monoclinic Mg2Ta2O7 in P2_1/c | r2SCAN | bulk modulus K: 86 GPa